At the hybrid DFT (HSE06) level, triclinic Cr2Ti3V(PO4)6 (P1, #1) shows a computed Eg^dir of 1.64 eV.
According to hybrid DFT (HSE06), orthorhombic cesium cerium gold telluride CsCeAuTe3 (Cmcm, #63) has a computed Eg^dir of 1.20 eV, a computed Eg^SOC of 0.80 eV and a computed minimum vertical band gap in the presence of SOC of 1.04 eV.